Calculated properties

butanal adsorbed on Si(100)-(2×1), with one H on each dimer atom, molecularly adsorbed at 0.85 per nm² by r²SCAN+rVV10 (remark: at best metastable, as a reacted form is lower in r2SCAN+rVV10) -> total Bader charge summed over the adsorbate atoms, net of nuclear charge -0.03 e, VL shift upon adsorption -0.60 eV